| Compound | Space group | Method | Largest atomic moment [μB] | Magnetisation [T] | Lead of parallel spins over the best other order [meV per magnetic atom] |
|---|---|---|---|---|---|
| MnAg₂Cl₄ | Fd3̄m, cubic | r²SCAN+U+rVV10 | 4.34 | 0.00 | -2.4 |